crystal & symmetry & method & atomic volume [Å^3/atom] \\
\hline
Cs₂BaCd₂Se₄ & C2/m & hybrid DFT (HSE06) & 36.2 \\
LiNbOsSn & F-43m & hybrid DFT (HSE06) & 15.6 \\